Calculated properties

r²SCAN+rVV10 run on SbSiTe4 (P3, no. 143) finished: volumetric mass density = 5.64 g cm⁻³, energy above the lowest-energy combination of other phases = 22 meV per atom, E_coh = 3.03 eV/atom, DOS at EF = 0.08 per eV per atom
DFT-r2SCAN run on aluminum orthoniobate (Pbcn, no. 60) finished: volumetric mass density = 5.07 g cm⁻³, E_coh = 6.64 eV/atom
DFT-r2SCAN run on BaGeTeO6 (P312) finished: volumetric mass density = 5.44 g cm⁻³, energy above the lowest-energy combination of other phases = -55 meV per atom, E_coh = 4.76 eV/atom
DFT-r2SCAN run on PtGe3 (Cmcm, no. 63) finished: volumetric mass density = 9.37 g cm⁻³, energy above the lowest-energy combination of other phases = 355 meV per atom, E_coh = 4.23 eV/atom, DOS at EF = 0.54 per eV per atom
r²SCAN+rVV10 run on IrWSe5 (P1, no. 1) finished: volumetric mass density = 8.28 g cm⁻³, energy above the lowest-energy combination of other phases = 42 meV per atom, E_coh = 4.63 eV/atom, DOS at EF = 0.25 per eV per atom
r²SCAN+rVV10 run on Ta(BF4)F4 (I-42m, no. 121) finished: volumetric mass density = 4.79 g cm⁻³, energy above the lowest-energy combination of other phases = 109 meV per atom, E_coh = 5.36 eV/atom
r²SCAN+rVV10 run on RhGa3P2 (I-4m2, no. 119) finished: volumetric mass density = 5.65 g cm⁻³, energy above the lowest-energy combination of other phases = 76 meV per atom, E_coh = 4.18 eV/atom, DOS at EF = 0.11 per eV per atom
DFT-r2SCAN run on Ni2Pd6B (Pmmm, no. 47) finished: volumetric mass density = 10.62 g cm⁻³, energy above the lowest-energy combination of other phases = 52 meV per atom, E_coh = 4.56 eV/atom, DOS at EF = 0.66 per eV per atom